the gas-phase dissociative electron attachment e⁻ + SOF → SF⁻ + O was studied in ωB97M-V//ωB97X-D3(BJ) (remark: not checked against measurements), where its thermochemical reaction threshold ΔE(0 K) equals 3.13 eV.
Within r2SCAN+rVV10, m-HfO2(-111) with 2.3 terminal and 2.3 bridging OH nm⁻², after F substitution of 1.5 OH nm⁻² (simulation cell with a 1.31 nm² cross-section parallel to the surface) is found to have a mean Bader charge of added F bonded to 1 Hf of -0.76 e and a r(F-Hf), average bond length for added F atoms bonded to 1 Hf of 1.971 Å.
A Zn atom (bonded to 4 O; 3.44 Å from the defect) at interstitial H (charge +1; as a hydroxyl; nearest metals In at 2.3 Å, Zn at 2.5 Å, In at 2.6 Å, In at 2.6 Å and In at 2.9 Å) in amorphous In-Zn oxide (In:Zn = 1:1) was studied in DFT-r2SCAN (remark: not checked against measurements; a learned potential made the glass; without the cell's charged background, about 0.2 eV higher per unit of positive charge; with the core hole its sign may differ), where its initial-state Zn 1s core-level binding energy shift relative to the Zn average in the defect-free film equals 0.15 eV and its initial-state Zn 1s core-level binding energy shift relative to the same atom in the defect-free structure equals -0.01 eV.
The reaction O-SiMe3* + NH2 → O-SiMe2(CH2)* + NH3 (hydrogen abstraction by a radical; following O-H* + SiMe3(NMe2) → O-SiMe3* + HNMe2; the grafted Si is bonded to one O of the surface) on hydroxylated α-cristobalite SiO2(101) with 4.9 single silanols per nm² (cell cross-section 1.63 nm² parallel to the surface) was studied in transition-state theory on r2SCAN+rVV10 (remark: not checked against measurements; depends on whether the radical takes a hydrogen bond), where its lg(k/s⁻¹), adsorbed state → TS, at 300 °C equals 8.5 and its lg(k/s⁻¹), adsorbed state → TS, at 400 °C equals 9.2.